Relaxed structures from a DFT study of these cases:
- a 2-atom Pd cluster on Al(111)
- a single Pd adatom on Al(111)
- a 3-atom Pd cluster on Al(111)
- a 4-atom Pd cluster on Al(111)
- a 5-atom Pd cluster on Al(111)
- a 6-atom Pd cluster on Al(111)

They can include metastable forms and reference structures, such as a clean host or a free molecule. Learned potentials proposed many of the starting structures, and made any amorphous part.

A slab (Al64Pd4), relaxed in r2SCAN+rVV10 with the first 32 atoms held:
68
Lattice="11.284 0 0 5.642 9.7722 0 0 0 25.4" pbc="T T F"
Al 1.41 0.814 2
Al 4.232 0.814 2
Al 7.052 0.814 2
Al 9.874 0.814 2
Al 2.821 3.257 2
Al 5.642 3.257 2
Al 8.463 3.257 2
Al 11.284 3.257 2
Al 4.232 5.7 2
Al 7.052 5.7 2
Al 9.874 5.7 2
Al 12.694 5.7 2
Al 5.642 8.143 2
Al 8.463 8.143 2
Al 11.284 8.143 2
Al 14.105 8.143 2
Al 2.821 1.629 4.303
Al 5.642 1.629 4.303
Al 8.463 1.629 4.303
Al 11.284 1.629 4.303
Al 4.232 4.072 4.303
Al 7.052 4.072 4.303
Al 9.874 4.072 4.303
Al 12.694 4.072 4.303
Al 5.642 6.515 4.303
Al 8.463 6.515 4.303
Al 11.284 6.515 4.303
Al 14.105 6.515 4.303
Al 7.052 8.958 4.303
Al 9.874 8.958 4.303
Al 12.694 8.958 4.303
Al 15.516 8.958 4.303
Al 8.464 0.009 6.605
Al 1.419 2.433 6.593
Al 4.225 2.433 6.593
Al 7.038 2.444 6.584
Al 9.89 2.443 6.584
Al 2.822 4.888 6.567
Al 5.646 4.886 6.603
Al 8.463 4.919 6.584
Al 11.283 4.886 6.601
Al 7.062 7.34 6.605
Al 9.864 7.34 6.604
Al 12.691 7.343 6.596
Al 15.52 7.342 6.596
Al 5.663 9.765 6.592
Al 8.463 9.764 6.591
Al 11.264 9.765 6.593
Al 8.467 3.313 8.79
Al 1.458 0.792 8.923
Al 4.184 0.792 8.922
Al 6.929 0.794 8.879
Al 9.998 0.793 8.877
Al 2.822 3.267 8.878
Al 5.503 3.294 8.929
Al 11.424 3.296 8.928
Al 4.199 5.712 8.881
Al 12.73 5.713 8.882
Al 6.933 5.769 8.922
Al 9.996 5.77 8.916
Al 5.654 8.147 8.916
Al 11.272 8.149 8.915
Al 14.106 8.069 8.928
Al 8.463 8.129 8.971
Pd 8.464 0.058 10.57
Pd 7.051 2.523 10.596
Pd 9.883 2.52 10.597
Pd 8.468 4.996 10.57

A slab (Al64Pd4), relaxed in r2SCAN+rVV10 with the first 32 atoms held:
68
Lattice="11.284 0 0 5.642 9.7722 0 0 0 25.4" pbc="T T F"
Al 1.41 0.814 2
Al 4.232 0.814 2
Al 7.052 0.814 2
Al 9.874 0.814 2
Al 2.821 3.257 2
Al 5.642 3.257 2
Al 8.463 3.257 2
Al 11.284 3.257 2
Al 4.232 5.7 2
Al 7.052 5.7 2
Al 9.874 5.7 2
Al 12.694 5.7 2
Al 5.642 8.143 2
Al 8.463 8.143 2
Al 11.284 8.143 2
Al 14.105 8.143 2
Al 2.821 1.629 4.303
Al 5.642 1.629 4.303
Al 8.463 1.629 4.303
Al 11.284 1.629 4.303
Al 4.232 4.072 4.303
Al 7.052 4.072 4.303
Al 9.874 4.072 4.303
Al 12.694 4.072 4.303
Al 5.642 6.515 4.303
Al 8.463 6.515 4.303
Al 11.284 6.515 4.303
Al 14.105 6.515 4.303
Al 7.052 8.958 4.303
Al 9.874 8.958 4.303
Al 12.694 8.958 4.303
Al 15.516 8.958 4.303
Al 0.021 0 6.6
Al 2.821 -0.001 6.593
Al 5.62 0 6.6
Al 8.464 0.009 6.597
Al 1.422 2.424 6.6
Al 4.22 2.425 6.6
Al 7.032 2.432 6.566
Al 9.894 2.432 6.567
Al 2.822 4.88 6.579
Al 5.648 4.883 6.596
Al 8.464 4.91 6.566
Al 11.28 4.883 6.596
Al 4.237 7.333 6.579
Al 7.063 7.349 6.6
Al 9.863 7.349 6.6
Al 12.69 7.334 6.58
Al 8.463 3.262 8.764
Al 7.019 0.686 8.905
Al 9.908 0.688 8.906
Al 1.43 0.803 8.946
Al 4.213 0.803 8.946
Al 2.821 3.257 8.898
Al 5.511 3.293 8.903
Al 11.413 3.292 8.903
Al 4.201 5.718 8.891
Al 12.724 5.718 8.893
Al 6.954 5.794 8.902
Al 9.972 5.793 8.902
Al 5.64 8.144 8.898
Al 11.285 8.144 8.898
Al 14.105 8.112 8.892
Al 8.463 8.16 8.95
Pd 7.023 2.43 10.534
Pd 9.901 2.432 10.536
Pd 8.462 4.929 10.534
Pd 8.46 3.266 12.56

A slab (Al64Pd4), relaxed in r2SCAN+rVV10 with the first 32 atoms held:
68
Lattice="11.284 0 0 5.642 9.7722 0 0 0 25.4" pbc="T T F"
Al 1.41 0.814 2
Al 4.232 0.814 2
Al 7.052 0.814 2
Al 9.874 0.814 2
Al 2.821 3.257 2
Al 5.642 3.257 2
Al 8.463 3.257 2
Al 11.284 3.257 2
Al 4.232 5.7 2
Al 7.052 5.7 2
Al 9.874 5.7 2
Al 12.694 5.7 2
Al 5.642 8.143 2
Al 8.463 8.143 2
Al 11.284 8.143 2
Al 14.105 8.143 2
Al 2.821 1.629 4.303
Al 5.642 1.629 4.303
Al 8.463 1.629 4.303
Al 11.284 1.629 4.303
Al 4.232 4.072 4.303
Al 7.052 4.072 4.303
Al 9.874 4.072 4.303
Al 12.694 4.072 4.303
Al 5.642 6.515 4.303
Al 8.463 6.515 4.303
Al 11.284 6.515 4.303
Al 14.105 6.515 4.303
Al 7.052 8.958 4.303
Al 9.874 8.958 4.303
Al 12.694 8.958 4.303
Al 15.516 8.958 4.303
Al 5.643 0.001 6.582
Al 1.433 2.432 6.599
Al 4.245 2.441 6.573
Al 7.04 2.441 6.572
Al 9.853 2.432 6.598
Al 2.83 4.892 6.601
Al 5.643 4.897 6.572
Al 8.456 4.892 6.6
Al 11.285 4.911 6.6
Al 4.241 7.325 6.572
Al 7.045 7.325 6.573
Al 9.871 7.342 6.572
Al 12.699 7.342 6.573
Al 5.643 9.763 6.6
Al 8.473 9.763 6.572
Al 14.096 9.763 6.572
Al 11.284 3.257 8.81
Al 1.496 0.739 8.921
Al 9.791 0.738 8.92
Al 4.258 0.802 8.886
Al 7.03 0.802 8.885
Al 2.932 3.228 8.923
Al 8.355 3.226 8.921
Al 5.643 3.273 8.872
Al 4.243 5.708 8.912
Al 7.048 5.707 8.913
Al 9.85 5.811 8.923
Al 12.724 5.811 8.924
Al 5.644 8.138 8.914
Al 8.453 8.138 8.872
Al 14.119 8.137 8.872
Al 11.286 8.172 8.887
Pd 11.285 1.599 10.585
Pd 9.85 4.085 10.585
Pd 12.716 4.084 10.585
Pd 11.282 3.255 12.623

A slab (Al64Pd4), relaxed in r2SCAN+rVV10 with the first 32 atoms held:
68
Lattice="11.284 0 0 5.642 9.7722 0 0 0 25.4" pbc="T T F"
Al 1.41 0.814 2
Al 4.232 0.814 2
Al 7.052 0.814 2
Al 9.874 0.814 2
Al 2.821 3.257 2
Al 5.642 3.257 2
Al 8.463 3.257 2
Al 11.284 3.257 2
Al 4.232 5.7 2
Al 7.052 5.7 2
Al 9.874 5.7 2
Al 12.694 5.7 2
Al 5.642 8.143 2
Al 8.463 8.143 2
Al 11.284 8.143 2
Al 14.105 8.143 2
Al 2.821 1.629 4.303
Al 5.642 1.629 4.303
Al 8.463 1.629 4.303
Al 11.284 1.629 4.303
Al 4.232 4.072 4.303
Al 7.052 4.072 4.303
Al 9.874 4.072 4.303
Al 12.694 4.072 4.303
Al 5.642 6.515 4.303
Al 8.463 6.515 4.303
Al 11.284 6.515 4.303
Al 14.105 6.515 4.303
Al 7.052 8.958 4.303
Al 9.874 8.958 4.303
Al 12.694 8.958 4.303
Al 15.516 8.958 4.303
Al 1.442 2.411 6.527
Al 9.894 2.39 6.539
Al 4.27 2.51 6.499
Al 11.233 9.707 6.524
Al 7.099 2.48 6.554
Al 8.45 4.849 6.635
Al 2.828 4.896 6.554
Al 5.68 4.916 6.636
Al 11.276 4.866 6.575
Al 7.079 7.31 6.562
Al 9.886 7.256 6.62
Al 15.51 7.347 6.577
Al 12.678 7.35 6.631
Al 8.47 9.736 6.576
Al 0.038 0.009 6.656
Al 14.186 9.766 7.016
Pd 4.082 1.079 8.537
Al 6.613 0.955 8.697
Al 11.455 3.113 8.784
Al 2.805 3.235 8.818
Al 5.466 3.4 8.94
Al 9.715 5.525 8.948
Al 12.664 5.483 8.886
Al 4.251 5.844 8.888
Al 8.836 2.81 9.043
Al 16.137 8.584 9.036
Al 1.638 0.396 9.06
Al 9.525 8.396 9.167
Al 7.111 7.184 9.281
Al 13.349 7.941 9.299
Pd 8.692 0.309 9.812
Al 7.398 4.864 10.367
Pd 11.49 9.239 10.419
Al 10.827 1.196 10.473
Pd 7.004 2.491 10.582
Al 11.234 6.847 10.671

A slab (Al64Pd4), relaxed in RPBE with the first 32 atoms held:
68
Lattice="11.4993 0 0 5.7497 9.9587 0 0 0 25.8846" pbc="T T F"
Al 1.437 0.83 2.038
Al 4.313 0.83 2.038
Al 7.187 0.83 2.038
Al 10.062 0.83 2.038
Al 2.875 3.319 2.038
Al 5.75 3.319 2.038
Al 8.624 3.319 2.038
Al 11.499 3.319 2.038
Al 4.313 5.809 2.038
Al 7.187 5.809 2.038
Al 10.062 5.809 2.038
Al 12.936 5.809 2.038
Al 5.75 8.298 2.038
Al 8.625 8.298 2.038
Al 11.499 8.298 2.038
Al 14.374 8.298 2.038
Al 2.875 1.66 4.385
Al 5.75 1.66 4.385
Al 8.625 1.66 4.385
Al 11.499 1.66 4.385
Al 4.313 4.15 4.385
Al 7.187 4.15 4.385
Al 10.062 4.15 4.385
Al 12.936 4.15 4.385
Al 5.75 6.639 4.385
Al 8.625 6.639 4.385
Al 11.499 6.639 4.385
Al 14.374 6.639 4.385
Al 7.187 9.129 4.385
Al 10.062 9.129 4.385
Al 12.936 9.129 4.385
Al 15.812 9.129 4.385
Al 2.879 0.018 6.737
Al 5.744 0.006 6.711
Al 8.634 0.002 6.659
Al 4.316 2.495 6.673
Al 7.193 2.486 6.652
Al 10.065 2.481 6.659
Al 12.937 2.497 6.66
Al 5.747 4.973 6.673
Al 8.617 4.981 6.711
Al 11.51 4.987 6.721
Al 14.366 4.984 6.684
Al 7.174 7.457 6.737
Al 12.935 7.456 6.721
Al 15.806 7.466 6.66
Al 5.762 9.952 6.715
Al 10.074 7.462 6.769
Al 7.241 0.849 9.002
Al 10.095 0.811 9.035
Al 2.889 3.336 9.001
Al 5.777 3.304 8.988
Al 8.635 3.264 9.002
Al 11.497 3.301 8.998
Al 4.305 5.789 9.001
Al 8.597 8.315 9.021
Al 14.389 8.31 8.998
Al 1.455 0.957 9.065
Al 4.354 0.959 9.104
Al 7.096 5.709 9.104
Al 10.046 5.669 9.094
Al 13.025 5.758 9.127
Al 5.649 8.22 9.066
Al 11.613 8.383 9.094
Pd 8.565 6.639 10.832
Pd 11.487 6.646 10.817
Pd 7.066 9.199 10.786
Pd 10.033 9.18 10.831

A slab (Al64Pd4), relaxed in PBEsol with the first 32 atoms held:
68
Lattice="11.3542 0 0 5.6771 9.833 0 0 0 25.558" pbc="T T F"
Al 1.419 0.819 2.012
Al 4.258 0.819 2.012
Al 7.096 0.819 2.012
Al 9.935 0.819 2.012
Al 2.838 3.277 2.012
Al 5.677 3.277 2.012
Al 8.516 3.277 2.012
Al 11.354 3.277 2.012
Al 4.258 5.735 2.012
Al 7.096 5.735 2.012
Al 9.935 5.735 2.012
Al 12.773 5.735 2.012
Al 5.677 8.194 2.012
Al 8.516 8.194 2.012
Al 11.354 8.194 2.012
Al 14.193 8.194 2.012
Al 2.838 1.639 4.33
Al 5.677 1.639 4.33
Al 8.516 1.639 4.33
Al 11.354 1.639 4.33
Al 4.258 4.097 4.33
Al 7.096 4.097 4.33
Al 9.935 4.097 4.33
Al 12.773 4.097 4.33
Al 5.677 6.556 4.33
Al 8.516 6.556 4.33
Al 11.354 6.556 4.33
Al 14.193 6.556 4.33
Al 7.096 9.014 4.33
Al 9.935 9.014 4.33
Al 12.773 9.014 4.33
Al 15.613 9.014 4.33
Al 2.843 0.029 6.638
Al 5.679 0.015 6.628
Al 8.528 0.003 6.596
Al 9.939 2.447 6.596
Al 4.263 2.47 6.602
Al 7.106 2.454 6.588
Al 12.772 2.467 6.594
Al 5.67 4.907 6.602
Al 8.504 4.908 6.627
Al 11.37 4.915 6.641
Al 14.186 4.921 6.617
Al 7.074 7.358 6.638
Al 12.783 7.364 6.642
Al 15.604 7.373 6.594
Al 5.686 9.829 6.643
Al 9.955 7.364 6.653
Al 8.502 8.202 8.839
Al 7.146 0.84 8.923
Al 8.524 3.228 8.924
Al 2.849 3.298 8.912
Al 5.699 3.266 8.9
Al 11.353 3.264 8.921
Al 9.912 5.599 8.947
Al 4.247 5.718 8.911
Al 14.206 8.205 8.921
Al 11.463 8.285 8.948
Al 9.974 0.799 8.961
Al 1.44 0.941 8.97
Al 4.297 0.946 8.993
Al 7.006 5.641 8.993
Al 12.85 5.694 9.028
Al 5.582 8.118 8.968
Pd 11.29 6.593 10.64
Pd 7.055 9.037 10.613
Pd 8.473 6.592 10.651
Pd 9.881 9.032 10.65

A slab (Al64Pd4), relaxed in RPBE with the first 32 atoms held:
68
Lattice="11.4993 0 0 5.7497 9.9587 0 0 0 25.8846" pbc="T T F"
Al 1.437 0.83 2.038
Al 4.313 0.83 2.038
Al 7.187 0.83 2.038
Al 10.062 0.83 2.038
Al 2.875 3.319 2.038
Al 5.75 3.319 2.038
Al 8.624 3.319 2.038
Al 11.499 3.319 2.038
Al 4.313 5.809 2.038
Al 7.187 5.809 2.038
Al 10.062 5.809 2.038
Al 12.936 5.809 2.038
Al 5.75 8.298 2.038
Al 8.625 8.298 2.038
Al 11.499 8.298 2.038
Al 14.374 8.298 2.038
Al 2.875 1.66 4.385
Al 5.75 1.66 4.385
Al 8.625 1.66 4.385
Al 11.499 1.66 4.385
Al 4.313 4.15 4.385
Al 7.187 4.15 4.385
Al 10.062 4.15 4.385
Al 12.936 4.15 4.385
Al 5.75 6.639 4.385
Al 8.625 6.639 4.385
Al 11.499 6.639 4.385
Al 14.374 6.639 4.385
Al 7.187 9.129 4.385
Al 10.062 9.129 4.385
Al 12.936 9.129 4.385
Al 15.812 9.129 4.385
Al 0.02 0.001 6.703
Al 2.875 -0.001 6.685
Al 5.729 0.001 6.703
Al 8.625 0.013 6.707
Al 1.447 2.472 6.703
Al 4.302 2.472 6.703
Al 7.166 2.478 6.689
Al 10.083 2.478 6.689
Al 2.875 4.973 6.676
Al 5.76 4.973 6.706
Al 8.625 5.004 6.688
Al 11.489 4.973 6.706
Al 4.318 7.473 6.676
Al 7.198 7.487 6.703
Al 10.051 7.487 6.703
Al 12.931 7.473 6.676
Al 8.624 3.323 8.94
Al 2.875 3.323 9.031
Al 4.28 5.828 9.024
Al 12.968 5.828 9.023
Al 5.746 8.298 9.032
Al 11.503 8.297 9.031
Al 14.374 8.264 9.024
Al 7.148 0.69 9.06
Al 10.101 0.691 9.061
Al 1.461 0.816 9.079
Al 4.289 0.816 9.08
Al 5.607 3.357 9.059
Al 11.641 3.356 9.059
Al 7.082 5.913 9.059
Al 10.167 5.912 9.059
Al 8.625 8.322 9.083
Pd 7.142 2.466 10.719
Pd 10.106 2.467 10.719
Pd 8.624 5.037 10.719
Pd 8.623 3.325 12.793

A slab (Al64Pd4), relaxed in PBEsol with the first 32 atoms held:
68
Lattice="11.3542 0 0 5.6771 9.833 0 0 0 25.558" pbc="T T F"
Al 1.419 0.819 2.012
Al 4.258 0.819 2.012
Al 7.096 0.819 2.012
Al 9.935 0.819 2.012
Al 2.838 3.277 2.012
Al 5.677 3.277 2.012
Al 8.516 3.277 2.012
Al 11.354 3.277 2.012
Al 4.258 5.735 2.012
Al 7.096 5.735 2.012
Al 9.935 5.735 2.012
Al 12.773 5.735 2.012
Al 5.677 8.194 2.012
Al 8.516 8.194 2.012
Al 11.354 8.194 2.012
Al 14.193 8.194 2.012
Al 2.838 1.639 4.33
Al 5.677 1.639 4.33
Al 8.516 1.639 4.33
Al 11.354 1.639 4.33
Al 4.258 4.097 4.33
Al 7.096 4.097 4.33
Al 9.935 4.097 4.33
Al 12.773 4.097 4.33
Al 5.677 6.556 4.33
Al 8.516 6.556 4.33
Al 11.354 6.556 4.33
Al 14.193 6.556 4.33
Al 7.096 9.014 4.33
Al 9.935 9.014 4.33
Al 12.773 9.014 4.33
Al 15.613 9.014 4.33
Al 0.022 0 6.63
Al 2.838 -0.001 6.621
Al 5.655 0 6.63
Al 8.516 0.009 6.629
Al 1.431 2.439 6.63
Al 4.246 2.439 6.63
Al 7.071 2.444 6.593
Al 9.96 2.444 6.593
Al 2.839 4.911 6.605
Al 5.684 4.913 6.627
Al 8.516 4.946 6.593
Al 11.348 4.913 6.627
Al 4.263 7.379 6.605
Al 7.107 7.395 6.63
Al 9.924 7.395 6.63
Al 12.768 7.379 6.605
Al 8.515 3.282 8.774
Al 2.838 3.28 8.936
Al 5.541 3.316 8.948
Al 11.49 3.315 8.948
Al 4.226 5.754 8.928
Al 6.992 5.833 8.947
Al 10.038 5.832 8.947
Al 12.805 5.754 8.928
Al 5.674 8.194 8.937
Al 11.356 8.194 8.937
Al 14.193 8.16 8.928
Al 7.062 0.685 8.95
Al 9.969 0.685 8.951
Al 1.438 0.808 8.989
Al 4.24 0.808 8.989
Al 8.516 8.21 8.993
Pd 7.088 2.458 10.551
Pd 9.941 2.458 10.552
Pd 8.515 4.933 10.551
Pd 8.514 3.285 12.567

A slab (Al64Pd5), relaxed in r2SCAN+rVV10 with the first 32 atoms held:
69
Lattice="11.284 0 0 5.642 9.7722 0 0 0 25.4" pbc="T T F"
Al 1.41 0.814 2
Al 4.232 0.814 2
Al 7.052 0.814 2
Al 9.874 0.814 2
Al 2.821 3.257 2
Al 5.642 3.257 2
Al 8.463 3.257 2
Al 11.284 3.257 2
Al 4.232 5.7 2
Al 7.052 5.7 2
Al 9.874 5.7 2
Al 12.694 5.7 2
Al 5.642 8.143 2
Al 8.463 8.143 2
Al 11.284 8.143 2
Al 14.105 8.143 2
Al 2.821 1.629 4.303
Al 5.642 1.629 4.303
Al 8.463 1.629 4.303
Al 11.284 1.629 4.303
Al 4.232 4.072 4.303
Al 7.052 4.072 4.303
Al 9.874 4.072 4.303
Al 12.694 4.072 4.303
Al 5.642 6.515 4.303
Al 8.463 6.515 4.303
Al 11.284 6.515 4.303
Al 14.105 6.515 4.303
Al 7.052 8.958 4.303
Al 9.874 8.958 4.303
Al 12.694 8.958 4.303
Al 15.516 8.958 4.303
Al 2.826 0.022 6.621
Al 5.653 0.006 6.586
Al 8.472 0.005 6.558
Al 7.061 2.448 6.558
Al 9.877 2.445 6.565
Al 4.232 2.46 6.606
Al 12.702 2.459 6.6
Al 2.821 4.887 6.591
Al 5.636 4.881 6.565
Al 8.456 4.883 6.591
Al 11.301 4.886 6.6
Al 7.038 7.321 6.609
Al 9.894 7.323 6.621
Al 12.709 7.322 6.606
Al 15.508 7.327 6.565
Al 16.92 9.768 6.591
Al 8.468 8.147 8.838
Al 7.114 0.85 8.87
Al 9.862 0.829 8.888
Al 1.312 0.869 8.89
Al 4.364 0.885 8.92
Al 8.47 3.239 8.887
Al 2.843 3.335 8.941
Al 5.675 3.262 8.868
Al 11.284 3.259 8.906
Al 6.963 5.637 8.928
Al 9.869 5.588 8.89
Al 4.236 5.704 8.864
Al 12.772 5.683 8.942
Al 5.543 8.097 8.929
Al 11.411 8.223 8.921
Al 14.126 8.171 8.868
Pd 2.814 1.604 10.618
Pd 8.424 6.495 10.631
Pd 11.257 6.521 10.618
Pd 7.014 8.939 10.631
Pd 9.858 8.95 10.684

A slab (Al64Pd5), relaxed in r2SCAN+rVV10 with the first 32 atoms held:
69
Lattice="11.284 0 0 5.642 9.7722 0 0 0 25.4" pbc="T T F"
Al 1.41 0.814 2
Al 4.232 0.814 2
Al 7.052 0.814 2
Al 9.874 0.814 2
Al 2.821 3.257 2
Al 5.642 3.257 2
Al 8.463 3.257 2
Al 11.284 3.257 2
Al 4.232 5.7 2
Al 7.052 5.7 2
Al 9.874 5.7 2
Al 12.694 5.7 2
Al 5.642 8.143 2
Al 8.463 8.143 2
Al 11.284 8.143 2
Al 14.105 8.143 2
Al 2.821 1.629 4.303
Al 5.642 1.629 4.303
Al 8.463 1.629 4.303
Al 11.284 1.629 4.303
Al 4.232 4.072 4.303
Al 7.052 4.072 4.303
Al 9.874 4.072 4.303
Al 12.694 4.072 4.303
Al 5.642 6.515 4.303
Al 8.463 6.515 4.303
Al 11.284 6.515 4.303
Al 14.105 6.515 4.303
Al 7.052 8.958 4.303
Al 9.874 8.958 4.303
Al 12.694 8.958 4.303
Al 15.516 8.958 4.303
Al 5.649 0.005 6.57
Al 8.467 0.003 6.575
Al 4.257 2.434 6.611
Al 7.057 2.446 6.575
Al 9.861 2.437 6.561
Al 12.679 2.428 6.596
Al 2.838 4.895 6.596
Al 5.658 4.883 6.599
Al 8.459 4.894 6.558
Al 11.264 4.881 6.597
Al 7.076 7.343 6.567
Al 9.876 7.338 6.615
Al 15.52 7.344 6.6
Al 12.699 7.356 6.611
Al 5.646 9.765 6.558
Al 8.472 9.771 6.615
Al 2.81 3.243 8.809
Al 12.678 5.698 8.809
Al 1.321 0.754 8.903
Al 4.323 0.798 8.93
Al 7.084 0.833 8.873
Al 9.864 0.815 8.852
Al 5.753 3.242 8.942
Al 11.178 3.196 8.924
Al 8.459 3.251 8.852
Al 7.075 5.735 8.872
Al 9.777 5.656 8.904
Al 4.354 5.77 8.902
Al 5.681 8.146 8.873
Al 11.313 8.232 8.929
Al 14.146 8.247 8.943
Al 8.498 8.166 8.975
Pd 2.783 1.587 10.597
Pd 4.212 4.047 10.616
Pd 12.644 4.042 10.649
Pd 11.233 6.504 10.597
Pd 14.078 6.508 10.616

A slab (Al64Pd5), relaxed in r2SCAN+rVV10 with the first 32 atoms held:
69
Lattice="11.284 0 0 5.642 9.7722 0 0 0 25.4" pbc="T T F"
Al 1.41 0.814 2
Al 4.232 0.814 2
Al 7.052 0.814 2
Al 9.874 0.814 2
Al 2.821 3.257 2
Al 5.642 3.257 2
Al 8.463 3.257 2
Al 11.284 3.257 2
Al 4.232 5.7 2
Al 7.052 5.7 2
Al 9.874 5.7 2
Al 12.694 5.7 2
Al 5.642 8.143 2
Al 8.463 8.143 2
Al 11.284 8.143 2
Al 14.105 8.143 2
Al 2.821 1.629 4.303
Al 5.642 1.629 4.303
Al 8.463 1.629 4.303
Al 11.284 1.629 4.303
Al 4.232 4.072 4.303
Al 7.052 4.072 4.303
Al 9.874 4.072 4.303
Al 12.694 4.072 4.303
Al 5.642 6.515 4.303
Al 8.463 6.515 4.303
Al 11.284 6.515 4.303
Al 14.105 6.515 4.303
Al 7.052 8.958 4.303
Al 9.874 8.958 4.303
Al 12.694 8.958 4.303
Al 15.516 8.958 4.303
Al 12.664 2.427 6.547
Al 4.256 2.444 6.559
Al 7.057 2.438 6.633
Al 9.867 2.441 6.592
Al 5.642 4.897 6.624
Al 8.476 4.9 6.566
Al 11.293 4.895 6.619
Al 14.096 4.927 6.583
Al 7.051 7.339 6.601
Al 9.88 7.336 6.611
Al 12.7 7.322 6.587
Al 15.511 7.335 6.6
Al 11.323 9.742 6.582
Al 8.436 9.759 6.555
Al 14.098 9.77 6.606
Al 16.901 9.763 6.609
Al 4.272 0.768 8.711
Al 2.841 3.266 8.685
Al 1.287 0.794 8.914
Al 9.818 0.797 8.908
Al 8.469 3.297 8.889
Al 11.165 3.295 8.931
Al 7.093 5.723 8.889
Al 9.89 5.718 8.911
Al 5.608 8.144 8.914
Al 11.32 8.109 8.937
Al 14.082 8.13 8.911
Al 7.112 0.786 9.034
Al 5.74 3.338 9
Al 12.717 5.677 9.002
Al 4.26 5.797 8.982
Al 8.455 8.069 8.96
Pd 1.534 2.61 10.543
Pd 2.923 0.127 10.556
Pd 5.425 1.56 10.62
Pd 4.008 4.013 10.602
Pd 3.435 2.054 12.346

A slab (Al64Pd5), relaxed in r2SCAN+rVV10 with the first 32 atoms held:
69
Lattice="11.284 0 0 5.642 9.7722 0 0 0 25.4" pbc="T T F"
Al 1.41 0.814 2
Al 4.232 0.814 2
Al 7.052 0.814 2
Al 9.874 0.814 2
Al 2.821 3.257 2
Al 5.642 3.257 2
Al 8.463 3.257 2
Al 11.284 3.257 2
Al 4.232 5.7 2
Al 7.052 5.7 2
Al 9.874 5.7 2
Al 12.694 5.7 2
Al 5.642 8.143 2
Al 8.463 8.143 2
Al 11.284 8.143 2
Al 14.105 8.143 2
Al 2.821 1.629 4.303
Al 5.642 1.629 4.303
Al 8.463 1.629 4.303
Al 11.284 1.629 4.303
Al 4.232 4.072 4.303
Al 7.052 4.072 4.303
Al 9.874 4.072 4.303
Al 12.694 4.072 4.303
Al 5.642 6.515 4.303
Al 8.463 6.515 4.303
Al 11.284 6.515 4.303
Al 14.105 6.515 4.303
Al 7.052 8.958 4.303
Al 9.874 8.958 4.303
Al 12.694 8.958 4.303
Al 15.516 8.958 4.303
Al 1.485 2.416 6.521
Al 15.471 7.267 6.523
Al 16.886 9.748 6.488
Al 14.047 9.769 6.504
Al 5.653 0.024 6.587
Al 4.273 2.447 6.585
Al 7.04 2.492 6.556
Al 9.801 2.493 6.629
Al 5.63 4.891 6.56
Al 11.262 4.925 6.591
Al 7.02 7.321 6.634
Al 12.685 7.315 6.606
Al 9.859 7.371 6.607
Al 8.461 9.756 6.607
Al 14.077 4.859 6.681
Al 8.392 4.9 6.807
Pd 9.78 0.665 8.497
Al 11.489 3.207 8.655
Al 1.259 0.742 8.76
Al 5.412 8.206 8.774
Al 7.347 0.978 8.927
Al 4.348 5.744 8.906
Al 9.828 5.952 8.927
Al 14.076 8.119 8.85
Al 11.465 8.254 8.907
Al 4.777 1.062 8.976
Al 3.292 3.304 9.003
Al 6.304 3.62 8.972
Al 8.847 8.544 9.091
Al 12.787 5.645 9.236
Al 7.155 6.256 9.331
Al 9 3.011 9.801
Pd 2.872 1.294 10.46
Pd 6.943 8.687 10.512
Pd 11.21 1.684 10.628
Pd 10.886 4.543 10.559
Al 12.939 3.336 11.18

A slab (Al64Pd5), relaxed in RPBE with the first 32 atoms held:
69
Lattice="11.4993 0 0 5.7497 9.9587 0 0 0 25.8846" pbc="T T F"
Al 1.437 0.83 2.038
Al 4.313 0.83 2.038
Al 7.187 0.83 2.038
Al 10.062 0.83 2.038
Al 2.875 3.319 2.038
Al 5.75 3.319 2.038
Al 8.624 3.319 2.038
Al 11.499 3.319 2.038
Al 4.313 5.809 2.038
Al 7.187 5.809 2.038
Al 10.062 5.809 2.038
Al 12.936 5.809 2.038
Al 5.75 8.298 2.038
Al 8.625 8.298 2.038
Al 11.499 8.298 2.038
Al 14.374 8.298 2.038
Al 2.875 1.66 4.385
Al 5.75 1.66 4.385
Al 8.625 1.66 4.385
Al 11.499 1.66 4.385
Al 4.313 4.15 4.385
Al 7.187 4.15 4.385
Al 10.062 4.15 4.385
Al 12.936 4.15 4.385
Al 5.75 6.639 4.385
Al 8.625 6.639 4.385
Al 11.499 6.639 4.385
Al 14.374 6.639 4.385
Al 7.187 9.129 4.385
Al 10.062 9.129 4.385
Al 12.936 9.129 4.385
Al 15.812 9.129 4.385
Al 2.88 0.004 6.719
Al 5.75 0 6.672
Al 4.331 2.481 6.739
Al 7.185 2.491 6.676
Al 10.051 2.484 6.662
Al 12.921 2.479 6.723
Al 2.89 4.989 6.733
Al 5.754 4.971 6.711
Al 8.619 4.985 6.654
Al 11.481 4.971 6.723
Al 7.205 7.48 6.655
Al 10.068 7.472 6.72
Al 12.938 7.49 6.739
Al 15.806 7.477 6.711
Al 5.751 9.951 6.654
Al 14.374 9.956 6.675
Al 7.215 0.846 9.007
Al 10.054 0.827 8.984
Al 2.862 3.303 8.998
Al 8.618 3.314 8.984
Al 7.209 5.846 8.99
Al 12.915 5.807 8.998
Al 5.792 8.3 8.99
Al 1.341 0.765 9.058
Al 4.404 0.81 9.081
Al 5.866 3.298 9.109
Al 11.381 3.252 9.092
Al 9.958 5.759 9.058
Al 4.442 5.884 9.096
Al 8.659 8.319 9.086
Al 11.528 8.388 9.082
Al 14.414 8.411 9.109
Pd 2.837 1.59 10.79
Pd 4.31 4.113 10.823
Pd 12.869 4.11 10.848
Pd 11.42 6.641 10.79
Pd 14.341 6.656 10.823
